Crystal & Space group & Method & Co 3d PDOS at EF (states/eV/Co atom) & Ni 3d PDOS at EF (states/eV/Ni atom) \\
\hline
Co3Ni13 & Amm2, no. 38 & r2SCAN meta-GGA & 1.04 & 1.26 \\